We ran DFT-r2SCAN on Ge (Fd-3m) doped with 0.463 at.% substitutional Ga (2.0×10²⁰ cm⁻³) (periodically repeated neutral dopants, lattice constants fixed at the undoped r2SCAN values) and found that its mean Δa/a0 (free cell) is 0.000 % and its dopant-induced linear strain normalized to dopant density is -0.01 Å3.

We ran DFT-r2SCAN on bulk SiGe (F-43m) in which 0.926% of the silicon sites are occupied by antimony (impurity density 2.2×10²⁰ cm⁻³) (ordered alloy host at its undoped r2SCAN lattice constants, with a periodic neutral impurity array) (remark: not checked against measurements) and found that its mean Δa/a0 (free cell) is 0.078 %, its dopant-induced linear strain normalized to dopant density is 3.58 Å3 and its computed change in Eg due only to the lattice strain from the dopants is 0.004 eV.

When Si3Ge (P-4m2) with B on 6.25% of the Ge sites (7.5×10²⁰ cm⁻³) (ordered alloy, periodic array of neutral dopants, at the undoped r2SCAN lattice) is calculated with DFT-r2SCAN (remark: not checked against measurements), the mean Δa/a0 (free cell) is -0.525 %, the eigenstrain along the c axis is -0.514 %, the strain ⊥ c expected on cell optimisation is -0.531 %, the dopant-induced linear strain normalized to dopant density is -6.97 Å3 and the computed change in Eg due only to the lattice strain from the dopants is -0.036 eV.

We ran DFT-r2SCAN on Si (Fd-3m) with B on 1.56% of the Si sites (7.7×10²⁰ cm⁻³) (periodic array of neutral dopants, at the undoped r2SCAN lattice) and found that its mean Δa/a0 (free cell) is -0.457 % and its dopant-induced linear strain normalized to dopant density is -5.91 Å3.